Crystal  Space group  System  Method  Remark  Result
F6IrPd  P-31c, no. 163  Ir-193 Mossbauer data  r2SCAN  -  isomer shift against Ir metal (Ir) -1.72 mm/s
K2Pd2Se4U  C2/m, no. 12  -  HSE06  -  calculated band gap 0.00 eV
YMg5Pt2  Immm  -  r2SCAN  -  width of hyperbolic range 0.00 eV; mean interband ε2 from 800 to 2500 nm 40
Ti3Ru2Rh  P4/mmm  -  r2SCAN  -  plasma frequency 4.07 eV; rms Fermi velocity 4.17 ×10⁵ m/s; resistivity times mean free path 13.0 ×10⁻¹⁶ Ω m²; lowest plasma frequency 3.38 eV; highest plasma frequency 4.38 eV; resistivity times mean free path along best axis 11.2 ×10⁻¹⁶ Ω m²
Na2Li2TiS4  I-42m  -  r2SCAN  -  distance to the next valence band 0.00 eV
Ag8BSe6  Pmn21, no. 31  -  r2SCAN  -  mean Bader basin volume (Ag) 19.7 Å³; mean Bader basin volume (B) 6.8 Å³; mean Bader basin volume (Se) 24.8 Å³
C16H20FeN14S2  P-1, no. 2  -  r2SCAN+rVV10  -  field gradient Vzz (Fe) -1.90 ×10²¹ V/m²; field gradient's asymmetry (Fe) 0.27; field gradient Vzz (S) 21.6 ×10²¹ V/m²; field gradient's asymmetry (S) 0.05; quadrupole coupling size (S) 36.2 MHz; highest NQR line (S) 18.1 MHz
MoCr2Pt9  P4/mmm  -  r2SCAN  -  energy of formation -0.31 eV/atom
CuNi3Se6  R3, no. 146  -  r2SCAN  -  interband ε2 (0.5 eV) 127; interband ε2 (0.75 eV) 70; interband ε2 (1 eV) 41; interband ε2 (1.25 eV) 30; interband ε2 (1.5 eV) 24; interband ε2 (2 eV) 21
CuNiZn2  P4/mmm, no. 123  -  r2SCAN  -  permittivity at 633 nm (ε1) 0.15; permittivity at 633 nm (ε2) 13
SrPd3  R-3m  -  r2SCAN  -  nearest neighbours (Pd–Pd) 2.72 Å; nearest neighbours (Sr–Pd) 3.13 Å
C22H28N2O6  P-1, no. 2  -  r2SCAN+rVV10  -  field gradient Vzz (N) 3.09 ×10²¹ V/m²; field gradient's asymmetry (N) 0.54; quadrupole coupling size (N) 1.53 MHz; highest NQR line (N) 1.35 MHz
AlPd4Sc3  I4/mmm, no. 139  -  r2SCAN  -  bulk modulus 130 GPa
BCaCoN  P4/nmm, no. 129  -  r2SCAN  -  net moment 0.00 μB/atom
IrSe6Ta2  C2/m, no. 12  -  r2SCAN+rVV10  metallic, and in good metals electrons carry most of the heat  bulk over shear modulus 1.80; longitudinal sound speed 2.89 km/s; transverse sound speed 1.63 km/s; mean sound speed 1.82 km/s; Debye temperature 192 K; minimum lattice thermal conductivity 0.43 W/(m K)
Ag2BGaO4  I-4, no. 82  -  r2SCAN  -  electrons per atom (filled shells, Ag 4d) 9.9; band centre from the valence band top (filled shells, Ag 4d) -2.05 eV; electrons per atom (filled shells, Ga 4s) 0.5; band centre from the valence band top (filled shells, Ga 4s) -7.40 eV; electrons per atom (filled shells, Ga 4p) 0.9; band centre from the valence band top (filled shells, Ga 4p) -5.03 eV
ordered Sr0.5Ca0.5F2  P4/mmm, no. 123  -  r2SCAN  -  electrons per atom (filled shells, F 2p) 5.8; band centre from the valence band top (filled shells, F 2p) -0.99 eV
AsBi2La4S  Imma, no. 74  -  r2SCAN+rVV10  -  states at the Fermi level 0.36 per eV per atom
GdGeO6Sb  P312, no. 149  -  r2SCAN  -  mean Bader basin volume (Gd) 15.0 Å³; mean Bader basin volume (Ge) 6.1 Å³; mean Bader basin volume (Sb) 8.8 Å³; mean Bader basin volume (O) 13.7 Å³
CaCuNpSe3  Cmcm  -  r2SCAN  -  net moment 0.67 μB/atom
Cl4CrMg  C2/c, no. 15  -  r2SCAN+U+rVV10  -  electron mass (at 5° from c) 3.8 m_e; electron mass (along b) 13 m_e; electron mass (at 5° from the normal to the bc plane) 44 m_e
Ca5Sn2Sb  I4/mcm  -  r2SCAN  -  gap slope with pressure 20.2 meV/GPa; calculated gap slope with log volume -0.73 eV; calculated least direct gap slope with log volume -0.73 eV; log moment slope with log volume 0.03; hydrostatic bulk modulus 36.2 GPa
Nb3V3Sb2  Pmm2  -  r2SCAN  -  elastic constant (C44) 54.8 GPa; elastic constant (C55) 75.0 GPa; elastic constant (C66) 70.7 GPa
CPt2Ta4  Fd-3m, no. 227  -  r2SCAN  -  plasma frequency 1.75 eV; rms Fermi velocity 1.67 ×10⁵ m/s; resistivity times mean free path 29.6 ×10⁻¹⁶ Ω m²